DFT results

| Compound | Case | Method | Remark | Result |
|---|---|---|---|---|
| initially bare monoclinic HfO2(-111), then modified (added HF: 0.8 per nm²) | recoil ejection of F from the surface, kick along the outward normal to the F atom, which has 2 F-Hf bonds to the surface and lies 0.81 Å below the highest atom, 1.31 nm² cell at 0 K, one trajectory after a recoil of 8.47 eV | r²SCAN molecular dynamics | the fragment may still share charge with the slab where its flight was stopped | force pulling the F back (at 5.91 fs) 2.68 eV/Å; force pulling the F back (at 12.35 fs) 2.81 eV/Å; force pulling the F back (at 18.33 fs) 2.36 eV/Å; force pulling the F back (at 26.37 fs) 1.71 eV/Å; force pulling the F back (at 35.26 fs) 1.20 eV/Å; force pulling the F back (at 44.26 fs) 0.88 eV/Å |
| initially adsorbate-free Al(110) slab with F added at an areal density of 2.2 nm⁻² | recoil ejection of F from the surface, single trajectory, topmost F bonded to 1 surface Al atom and given 7.01 eV of kinetic energy along the outward normal, 0.90 nm² supercell, T = 0 K | r²SCAN molecular dynamics | - | force pulling the F back (at 6.65 fs) 3.52 eV/Å; force pulling the F back (at 14.4 fs) 2.57 eV/Å; force pulling the F back (at 21.99 fs) 1.85 eV/Å; force pulling the F back (at 32.55 fs) 0.99 eV/Å; force pulling the F back (at 44.51 fs) 0.50 eV/Å; force pulling the F back (at 55.23 fs) 0.36 eV/Å |
| (100) germanium substrate, originally bare with buckled dimers in a p(2×2) pattern, that has taken up 6.3 × 10¹⁴ F atoms cm⁻² | recoil ejection of F from the surface, single trajectory, topmost F bonded to 1 surface Ge atom and given 5.165 eV of kinetic energy along the outward normal, 1.28 nm² supercell, T = 0 K | r²SCAN molecular dynamics | - | force pulling the F back (at 7.84 fs) 3.55 eV/Å; force pulling the F back (at 17.69 fs) 2.60 eV/Å; force pulling the F back (at 30.83 fs) 1.21 eV/Å; force pulling the F back (at 47.7 fs) 0.58 eV/Å; force pulling the F back (at 67.21 fs) 0.32 eV/Å |
| rearranged form of fluorinated β-Ga2O3(010), with terminal F and bridging F | recoil ejection of F from the surface, F atom 0.31 Å below the topmost atom, with 2 F-Ga bonds to the surface, 6.866 eV recoil along the outward surface normal, 1.37 nm² cell, 0 K, single trajectory | r²SCAN molecular dynamics | - | force pulling the F back (at 6.65 fs) 3.63 eV/Å; force pulling the F back (at 14.44 fs) 3.49 eV/Å; force pulling the F back (at 22.54 fs) 2.66 eV/Å; force pulling the F back (at 35.24 fs) 1.31 eV/Å; force pulling the F back (at 51.75 fs) 0.56 eV/Å; force pulling the F back (at 69.75 fs) 0.25 eV/Å |